Al₄AsSb₃ (space group P4̄3m), Cu_{Al} center, an ordered alloy; r2SCAN+rVV10 (remark: this charge state isn't settled); shortest Cu–As separation, defect charge 0 2.37 Å; Cu displacement from the ideal lattice site, charge state 0 0.15 Å